We ran r²SCAN+U on CoInTeO₆ (space group P312) (T/K = 300) and found that its lattice thermal conductivity (a) is 21 W/(m K), its lattice thermal conductivity (b) is 21 W/(m K) and its lattice thermal conductivity (c) is 17 W/(m K). We ran r²SCAN+U on Zn₂FeSbO₆ (space group R3) (T/K = 300) and found that its lattice thermal conductivity (a) is 5.7 W/(m K), its lattice thermal conductivity (b) is 5.7 W/(m K) and its lattice thermal conductivity (c) is 6.1 W/(m K). We ran r2SCAN on CaCuGeO4·H2O (space group P21/c) (at 300 K) and found that its lattice thermal conductivity is 5.1 W/(m K), its isotopically pure lattice thermal conductivity is 5.2 W/(m K), its lattice thermal conductivity in 100 nm grains is 3.6 W/(m K), its lattice thermal diffusivity is 2.1 mm²/s, its isochoric heat capacity is 2.42 MJ/(m³ K) and its heat capacity weighted anharmonic linewidth percent of frequency is 2.0. When CaRh₂O₄ (space group Fd-3m) (T/K = 300) is calculated with r2SCAN, the lattice thermal conductivity is 20 W/(m K), the isotopically pure lattice thermal conductivity is 21 W/(m K), the lattice thermal conductivity in 100 nm grains is 11 W/(m K), the lattice thermal diffusivity is 8.1 mm²/s, the isochoric heat capacity is 2.51 MJ/(m³ K) and the heat capacity weighted anharmonic linewidth percent of frequency is 0.77. When SrMnAsF (space group P4/nmm) (T/K = 300) is calculated with r2SCAN, the lattice thermal conductivity (a) is 8.1 W/(m K), the lattice thermal conductivity (b) is 8.1 W/(m K) and the lattice thermal conductivity (c) is 4.4 W/(m K). When KZnCrF₆ (space group P-31c) (T/K = 300) is calculated with r²SCAN+U, the lattice thermal conductivity (a) is 2.7 W/(m K), the lattice thermal conductivity (b) is 2.7 W/(m K) and the lattice thermal conductivity (c) is 0.96 W/(m K). We ran r2SCAN on Cu₂MnSnSe₂S₂ (space group C2) (T/K = 300) and found that its lattice thermal conductivity is 4.7 W/(m K), its isotopically pure lattice thermal conductivity is 4.7 W/(m K), its lattice thermal conductivity in 100 nm grains is 2.1 W/(m K), its lattice thermal diffusivity is 2.7 mm²/s, its isochoric heat capacity is 1.77 MJ/(m³ K) and its heat capacity weighted anharmonic linewidth percent of frequency is 3.1. When KPd₂F₅ (space group Pnma) (T/K = 300) is calculated with r2SCAN, the lattice thermal conductivity is 1.0 W/(m K), the isotopically pure lattice thermal conductivity is 1.0 W/(m K), the lattice thermal conductivity in 100 nm grains is 0.94 W/(m K), the lattice thermal diffusivity is 0.42 mm²/s, the isochoric heat capacity is 2.39 MJ/(m³ K) and the heat capacity weighted anharmonic linewidth percent of frequency is 7.2. When orthorhombic Sm₂TiO₅ (T/K = 600) is calculated with r2SCAN, the lattice thermal conductivity is 3.6 W/(m K), the isotopically pure lattice thermal conductivity is 3.6 W/(m K), the lattice thermal conductivity in 100 nm grains is 2.6 W/(m K), the lattice thermal diffusivity is 1.3 mm²/s, the isochoric heat capacity is 2.71 MJ/(m³ K) and the heat capacity weighted anharmonic linewidth percent of frequency is 4.8. When AgZnGaS3 (space group Cm) (at 300 K) is calculated with r2SCAN, the lattice thermal conductivity (a) is 2.6 W/(m K), the lattice thermal conductivity (b) is 3.7 W/(m K) and the lattice thermal conductivity (c) is 2.7 W/(m K). We ran r2SCAN on TeO₃ (space group Pnma) (T/K = 600) and found that its lattice thermal conductivity is 19 W/(m K), its isotopically pure lattice thermal conductivity is 19 W/(m K), its lattice thermal conductivity in 100 nm grains is 13 W/(m K), its lattice thermal diffusivity is 5.8 mm²/s, its isochoric heat capacity is 3.18 MJ/(m³ K) and its heat capacity weighted anharmonic linewidth percent of frequency is 1.8. When TiGeMoO₆ (space group P-31c) (T/K = 300) is calculated with r²SCAN+U, the lattice thermal conductivity is 9.1 W/(m K), the isotopically pure lattice thermal conductivity is 9.2 W/(m K), the lattice thermal conductivity in 100 nm grains is 6.4 W/(m K), the lattice thermal diffusivity is 3.1 mm²/s, the isochoric heat capacity is 2.94 MJ/(m³ K) and the heat capacity weighted anharmonic linewidth percent of frequency is 2.1. We ran r2SCAN on SrAl₂P₂ (space group P6₃/mmc) (T/K = 300) and found that its lattice thermal conductivity is 12 W/(m K), its isotopically pure lattice thermal conductivity is 12 W/(m K), its lattice thermal conductivity in 100 nm grains is 6.6 W/(m K), its lattice thermal diffusivity is 7.2 mm²/s, its isochoric heat capacity is 1.60 MJ/(m³ K) and its heat capacity weighted anharmonic linewidth percent of frequency is 0.82. When AlAsO4 (space group Cmmm) (at 300 K) is calculated with r2SCAN, the lattice thermal conductivity is 50 W/(m K), the isotopically pure lattice thermal conductivity is 50 W/(m K), the lattice thermal conductivity in 100 nm grains is 26 W/(m K), the lattice thermal diffusivity is 17 mm²/s, the isochoric heat capacity is 2.98 MJ/(m³ K) and the heat capacity weighted anharmonic linewidth percent of frequency is 0.80. When Mn5O9F (space group P1) (at 600 K) is calculated with r²SCAN+U+rVV10, the lattice thermal conductivity (a) is 4.2 W/(m K), the lattice thermal conductivity (b) is 24 W/(m K) and the lattice thermal conductivity (c) is 23 W/(m K). We ran r2SCAN on EuBi2O4Br (space group P4/mmm) (at 600 K) and found that its lattice thermal conductivity (a) is 4.8 W/(m K), its lattice thermal conductivity (b) is 4.8 W/(m K) and its lattice thermal conductivity (c) is 0.89 W/(m K).